First-principles data

Crystal	Symmetry	Case	Theory	Strain normal to the (0001) plane [%]
CdMg$_{3}$S$_{3}$Te	P3m1, no. 156	+1% biaxial strain in the (0001) plane	r2SCAN meta-GGA	-0.877
Li$_{2}$ClBr	P3m1, no. 156	+1% biaxial strain in the (0001) plane	DFT (PBEsol)	-1.126
Ni$_{6}$Ge$_{2}$P	P$\bar{6}$2m, no. 189	-1% biaxial strain in the (0001) plane	DFT (PBEsol)	1.713
lithium calcium cadmium germanide Li$_{4}$CaCdGe$_{2}$	R$\bar{3}$m, no. 166	-1% biaxial strain in the (0001) plane	DFT (PBE)	0.924
barium strontium titanium oxide BaSr$_{2}$Ti$_{3}$O$_{9}$	P$\bar{3}$m1, no. 164	+1.5% biaxial strain in the (0001) plane	DFT (PBEsol)	-0.890
hafnium vanadium sulfide HfVS$_{4}$	P$\bar{6}$m2, no. 187	+0.8% biaxial strain in the (0001) plane	PBE+D3(BJ)	-0.388
Ru4Co	R-3m	-2.4% biaxial strain in the (0001) plane	DFT (PBE)	1.102
In$_{3}$GaSe$_{2}$S$_{2}$	P3m1, no. 156	-1.5% biaxial strain in the (0001) plane	PBE+D3(BJ)	1.009
tantalum niobium vanadium nitride TaNbVN$_{3}$	P3m1, no. 156	+3.6% biaxial strain in the (0001) plane	DFT (PBE)	-1.069
Zn4TeSSe2	P3m1	+2% biaxial strain in the (0001) plane	r2SCAN meta-GGA	-1.149
Nb4S3Se5	P3m1	-3% biaxial strain in the (0001) plane	PBE+D3(BJ)	1.129
Al-Cu compound AlCu	R$\bar{3}$m, no. 166	-2% biaxial strain in the (0001) plane	DFT (PBEsol)	0.941